Calculated properties

HSE06-D3(BJ)//r²SCAN+rVV10 run on (101)-oriented SiO2 in the alpha-cristobalite phase with 4.9 surface F atoms per nm², etch step (*O)2SiF2 + CF3(g) → (*O)SiF2• + *OCF3 (CF3• breaking the Si-O back bond, from the O side; once the site has reacted with 1 HF), in-plane cell area of 1.63 nm² (remark: not checked against measurements) finished: pre-reaction adsorption energy (negative = favorable) = -0.14 eV, reaction energy at the most favourable site found (product relative to separated reactants) = 1.47 eV
RPBE//r²SCAN+rVV10 run on dimer-reconstructed Si(100)-(2×1) surface with each dimer atom capped by one Br, etch step (*Si)2(*SiBr)SiBr + F(g) → (*Si)2SiBrF + *SiBr• (F• breaking the Si-Si dimer bond), cell area 1.18 nm² (remark: not checked against measurements) finished: pre-reaction adsorption energy, negative for a bound state = -0.87 eV, reaction energy relative to the separated reactants, at the most favorable site found = -3.08 eV
rev-vdW-DF2//r²SCAN+rVV10 run on amorphous Si3N4 with 4.3 NH2 and 4.3 NH per nm², etch step (*N)2(*NH)Si(NH2) + HF(g) → (*N)(*NH)SiF(NH2) + *NH (HF breaking the Si-N back bond (to *N)), at the Si that starts bonded to N at 1.71, N at 1.71, N at 1.81 and N at 1.85 Å, whose 1.85 Å bond breaks, 1.16 nm² cell (remark: not checked against measurements; one patch of a glass that a learned potential made; one site of one small amorphous model; the surface is metastable, as it has a lower form) finished: pre-reaction adsorption energy (negative = favorable) = -0.89 eV
RPBE//r²SCAN+rVV10 run on bare Ge(111), with adatoms and rest atoms (2×2), etch step SF4(g) → F (on 1 Ge) + SF3 (on 1 Ge) (SF4 breaking its S-F bond), in-plane cell area of 1.66 nm² (remark: not checked against measurements) finished: pre-reaction adsorption energy (negative = favorable) = 0.04 eV, reaction energy from separated reactants to product = -1.48 eV
r²SCAN+rVV10 run on hydroxylated α-Al2O3(0001), with 15.3 bridging OH per nm², reaction O-Zr(NMe2)3* + H2O → O-Zr(NMe2)2(OH)* + HNMe2 (co-reactant's ligand exchange; following O-H* + Zr(NMe2)4 → O-Zr(NMe2)3* + HNMe2; the grafted Zr is bonded to one O and two OH of the surface), 1.37 nm² cell (remark: not checked against measurements) finished: adsorption energy prior to reaction (negative values indicate binding) = -0.73 eV, energy of reaction ΔEr (reactants and products both separated) = -0.49 eV, reaction energy ΔE at the best site sampled, with reactants and products at infinite separation = -0.81 eV, energy of the adsorbed products relative to the separated reactants, prior to desorption = -0.84 eV, ΔE for desorption of the volatile product = 0.35 eV